LDA run on KNaTeBr6 [P312], +1% uniaxial strain along [11-20] finished: atomic volume = 32.4 Å³/atom
r2SCAN run on RbHS [Cmcm], -2% biaxial strain in the (001) plane finished: atomic volume = 25.3 Å³/atom
r2SCAN+rVV10 run on Ta2Ge [#140] finished: atomic volume = 16.7 Å³/atom
MACE-MPA-0+D3(BJ) (machine-learned potential) run on Cd4SnSe5 [#44] finished: atomic volume = 30.5 Å³/atom